crystal; case; method; remark; result
amorphous SiO₂ with 4.1 OH/nm²; "methoxo(methyl)bis(methylcyclopentadienyl)hafnium adsorbed on a full inhibitor layer of bis(dimethylamino)dimethylsilane (bound by SiMe2(NMe2)2 + H* → SiC4H12N* + C2H7N; 2.1 per nm²), less one molecule per cell,, surface cell area 1.45 nm²"; transition-state theory on optB88-vdW//r²SCAN+rVV10; "not checked against measurements; one patch of a glass that a learned potential made; the reference layer relaxed to a lower form; the slab has a lower form; with estimated vibrations"; "Arrhenius activation energy of molecular desorption (250 °C) 1.13 eV; log10 of the rate constant of molecular desorption in s⁻¹ (150 °C) 5.2; log10 of the rate constant of molecular desorption in s⁻¹ (250 °C) 7.8; log10 of the rate constant of molecular desorption in s⁻¹ (350 °C) 9.6"
amorphous HfO₂ with 6.7 OH/nm²; "methoxo(methyl)bis(methylcyclopentadienyl)hafnium adsorbed on a full inhibitor layer of trimethoxy(propyl)silane (bound by Si(nPr)(OMe)3 + H* → SiC5H13O2* + CH4O; 2.5 per nm²), less one molecule per cell,, surface cell area 1.19 nm²"; transition-state theory on ωB97M-V//r²SCAN+rVV10; "not checked against measurements; one patch of a glass that a learned potential made; with estimated vibrations"; "Arrhenius activation energy of molecular desorption (250 °C) 1.16 eV; log10 of the rate constant of molecular desorption in s⁻¹ (150 °C) 4.9; log10 of the rate constant of molecular desorption in s⁻¹ (250 °C) 7.6; log10 of the rate constant of molecular desorption in s⁻¹ (350 °C) 9.4"
amorphous Si₃N₄, surface groups: 4.3 NH₂/nm² + 4.3 NH/nm²; "tetrakis(dimethylamido)hafnium adsorbed on a full inhibitor layer of 1,2,4-triazole (bound by triazole + NH2* → C2H2N3* + NH3; 3.4 per nm²), less one molecule per cell,, surface cell area 1.16 nm²"; transition-state theory on optB88-vdW//r²SCAN+rVV10; "not checked against measurements; one patch of a glass that a learned potential made; the slab has a lower form; with estimated vibrations"; "Arrhenius activation energy of molecular desorption (250 °C) 1.38 eV; log10 of the rate constant of molecular desorption in s⁻¹ (150 °C) 6.0; log10 of the rate constant of molecular desorption in s⁻¹ (250 °C) 9.1; log10 of the rate constant of molecular desorption in s⁻¹ (350 °C) 11.2"
bare W(110) slab; "bis(cyclopentadienyl)dimethylhafnium adsorbed on a full inhibitor layer of aniline (bound by aniline → C6H6N* + ½ H2; 2.0 per nm²), less one molecule per cell,, surface cell area 1.48 nm²"; transition-state theory on rev-vdW-DF2//r²SCAN+rVV10; "not checked against measurements; with estimated vibrations"; "Arrhenius activation energy of molecular desorption (250 °C) 1.68 eV; log10 of the rate constant of molecular desorption in s⁻¹ (150 °C) 0.3; log10 of the rate constant of molecular desorption in s⁻¹ (250 °C) 4.1; log10 of the rate constant of molecular desorption in s⁻¹ (350 °C) 6.7"
model native oxide of Mo: a-MoO₃, 4.1 OH nm⁻²; "tricarbonyl(trimethylenemethane)ruthenium adsorbed on a full inhibitor layer of 3-hexyne (bound by hexyne + H* → C6H11*; 2.7 per nm²), less one molecule per cell,, surface cell area 1.46 nm²"; transition-state theory on rev-vdW-DF2//r²SCAN+rVV10; "not checked against measurements; one patch of a glass that a learned potential made; with estimated vibrations"; "Arrhenius activation energy of molecular desorption (250 °C) 0.60 eV; log10 of the rate constant of molecular desorption in s⁻¹ (150 °C) 10.4; log10 of the rate constant of molecular desorption in s⁻¹ (250 °C) 11.8; log10 of the rate constant of molecular desorption in s⁻¹ (350 °C) 12.7"
amorphous TiO2 with 4.1 OH per nm²; HfCl4 adsorbed, 1.46 nm² cell; transition-state theory on optB88-vdW//r²SCAN+rVV10; "not checked against measurements; one patch of a glass that a learned potential made"; "Arrhenius activation energy of molecular desorption (250 °C) 1.83 eV; log10 of the rate constant of molecular desorption in s⁻¹ (150 °C) -4.2; log10 of the rate constant of molecular desorption in s⁻¹ (250 °C) 0.0; log10 of the rate constant of molecular desorption in s⁻¹ (350 °C) 2.8; log10 of the rate constant of molecular desorption in s⁻¹ (450 °C) 4.8"
amorphous Al₂O₃ with 7.2 OH/nm²; "Mo(CO)6 adsorbed on a full inhibitor layer of ethanol (bound by EtOH + OH* → C2H5O* + H2O; 5.4 per nm²), less one molecule per cell,, surface cell area 1.11 nm²"; transition-state theory on ωB97M-V//r²SCAN+rVV10; "not checked against measurements; one patch of a glass that a learned potential made; the slab has a lower form; with estimated vibrations"; "Arrhenius activation energy of molecular desorption (250 °C) 0.69 eV; log10 of the rate constant of molecular desorption in s⁻¹ (150 °C) 9.0; log10 of the rate constant of molecular desorption in s⁻¹ (250 °C) 10.6; log10 of the rate constant of molecular desorption in s⁻¹ (350 °C) 11.6"
bare Mo(110) slab; "MoO2Cl2 adsorbed on a full inhibitor layer of isopropanol (bound by iPrOH → C3H7O* + ½ H2; 3.9 per nm²), less one molecule per cell,, surface cell area 1.54 nm²"; transition-state theory on rev-vdW-DF2//r²SCAN+rVV10; "not checked against measurements; the inhibitors move aside, over an unknown barrier; with estimated vibrations"; "Arrhenius activation energy of molecular desorption (400 °C) 3.91 eV; log10 of the rate constant of molecular desorption in s⁻¹ (250 °C) -19.6; log10 of the rate constant of molecular desorption in s⁻¹ (400 °C) -11.1; log10 of the rate constant of molecular desorption in s⁻¹ (550 °C) -5.8"
bare Ru(0001) slab; "(ethylcyclopentadienyl)(pyrrolyl)ruthenium adsorbed on a full inhibitor layer of acetic acid (bound by AcOH → C2H3O2* + ½ H2; 7.6 per nm²), less one molecule per cell,, surface cell area 1.57 nm²"; transition-state theory on optB88-vdW//r²SCAN+rVV10; "not checked against measurements; with estimated vibrations"; "Arrhenius activation energy of molecular desorption (250 °C) 0.67 eV; log10 of the rate constant of molecular desorption in s⁻¹ (150 °C) 10.0; log10 of the rate constant of molecular desorption in s⁻¹ (250 °C) 11.5; log10 of the rate constant of molecular desorption in s⁻¹ (350 °C) 12.5"
clean (100)-oriented TiN surface; "RuO4 adsorbed on a full inhibitor layer of butylamine (bound by BuNH2 → C4H10N* + ½ H2; 5.6 per nm²), surface cell area 1.78 nm²"; transition-state theory on r²SCAN+rVV10; "not checked against measurements; with estimated vibrations"; "Arrhenius activation energy of molecular desorption (250 °C) 2.76 eV; log10 of the prefactor of molecular desorption in s⁻¹ (250 °C) 17.8; log10 of the rate constant of molecular desorption in s⁻¹ (150 °C) -15.1; log10 of the rate constant of molecular desorption in s⁻¹ (250 °C) -8.8; log10 of the rate constant of molecular desorption in s⁻¹ (350 °C) -4.5"
bare Cu(111) slab; "tricarbonyl(2,3-dimethylbutadiene)ruthenium adsorbed on a full inhibitor layer of pyridine (bound by pyridine → C5H4N* + ½ H2; 4.7 per nm²), less one molecule per cell,, surface cell area 1.48 nm²"; transition-state theory on r²SCAN+rVV10; "not checked against measurements; with estimated vibrations"; "Arrhenius activation energy of molecular desorption (250 °C) 0.81 eV; log10 of the prefactor of molecular desorption in s⁻¹ (250 °C) 18.4; log10 of the rate constant of molecular desorption in s⁻¹ (150 °C) 8.8; log10 of the rate constant of molecular desorption in s⁻¹ (250 °C) 10.7; log10 of the rate constant of molecular desorption in s⁻¹ (350 °C) 11.9"
bare TiSi₂ (C54) (001); "HfCl4 adsorbed on a full inhibitor layer of (dimethylamino)trimethylsilane (bound by SiMe3(NMe2) → SiC3H9* + C2H6N*; 1.3 per nm²), less one molecule per cell,, surface cell area 1.57 nm²"; transition-state theory on rev-vdW-DF2//r²SCAN+rVV10; "not checked against measurements; its electronic state is in doubt; the slab has a lower form; with estimated vibrations"; "Arrhenius activation energy of molecular desorption (250 °C) 3.47 eV; log10 of the rate constant of molecular desorption in s⁻¹ (150 °C) -23.7; log10 of the rate constant of molecular desorption in s⁻¹ (250 °C) -15.8; log10 of the rate constant of molecular desorption in s⁻¹ (350 °C) -10.5"